Computed values

[hybrid DFT (HSE06)] gold contact on InP, Au(001)/InP(001), with tellurium on the phosphorus site at the interface, 1.43×10¹⁴ per cm² (remark: a lone dopant may differ; an idealized interface; the same calculation in r2SCAN failed its lab check on Si and Ge): change in n-type Schottky barrier height (doped − undoped) = -0.35 eV
[r2SCAN+rVV10] monoclinic LaNbO4(22-1) on top of orthorhombic YCuS2(001): interfacial work of separation = 0.62 J/m^2, shortest nearest-neighbour distance across the interface = 1.96 Å, potential step due to the interface dipole = -0.36 eV